First-principles data

monoclinic ordered In0.5Ga0.5S0.25Se0.75 in Pm, ε_biax = -3% in the (001) plane / LDA / strain energy Es: 15.25 meV per atom / mean in-plane stress σ∥ (positive = tensile): -3.401 GPa
cubic VMnAl2 in F-43m, under uniaxial strain of -1% in the [110] direction / GGA-PBEsol / strain energy Es: 0.687 meV per atom / uniaxial stress (+ tensile, − compressive): -1.734 GPa
ramsdellite TiO2 in Pnma, ε_biax = -1.2% in the (100) plane / r²SCAN / strain energy Es: 2.655 meV per atom / mean in-plane stress σ∥ (positive = tensile): -3.145 GPa
monoclinic CaBiS2Br in C2/m, ε_biax = +2% in the (010) plane / r²SCAN / strain energy Es: 3.891 meV per atom / mean in-plane stress σ∥ (positive = tensile): 1.073 GPa
tetragonal Ta5Rh in P4/mmm, ε_biax = -2% in the (001) plane / GGA-PBEsol (remark: doubtful) / strain energy Es: 13.00 meV per atom
tetragonal V3Mo5 in P4/mmm, ε_biax = -1% in the (001) plane / SevenNet-0 (machine-learned potential) / strain energy Es: 2.287 meV per atom / mean in-plane stress σ∥ (positive = tensile): -2.473 GPa
RbNaS in P4/nmm, -0.5% uniaxial strain along [001] / GGA-PBEsol / strain energy Es: 0.072 meV per atom / uniaxial stress (+ tensile, − compressive): -0.122 GPa
rhombohedral BaSiO3 in R-3m, under uniaxial strain of -3% in the [1-100] direction / r²SCAN / strain energy Es: 8.387 meV per atom / uniaxial stress (+ tensile, − compressive): -7.710 GPa